YAl2GaN4 in Pmm2 / PET-MAD-S 1.6 (machine-learned potential) / formation energy: -1.29 eV per atom